- Sn3Ge3Cl16 (P1): r2SCAN (remark: doubtful: it includes the strain energy of another functional's geometry) energy of mixing ΔE_mix (reference states: Sn3Cl8 and Ge3Cl8, both in space group P21/c) 11.49 meV atom⁻¹